DFT results

LAK predicts that tetragonal ZrTa$_{2}$N (P4/nmm, No. 129) has an electronic DOS in a window of about ±0.4 eV centered on the Fermi energy of 0.611 states/eV per atom. DFT-HSE06 gives monoclinic Au$_{3}$GaTe$_{2}$Se$_{2}$ (Cm, No. 8) (m/n superlattice, m = 2, n = 2) an electronic DOS in a window of about ±0.4 eV centered on the Fermi energy of 0.448 states/eV per atom. MS2 predicts that VPd2Pt2 (P4/m) (1 + 1 superlattice) has an electronic DOS in a window of about ±0.4 eV centered on the Fermi energy of 1.079 states/eV per atom. DFT-HSE06 gives CoPdPt6Si2Ge2 (Pm) (1 + 1 superlattice) an electronic DOS in a window of about ±0.4 eV centered on the Fermi energy of 0.203 states/eV per atom.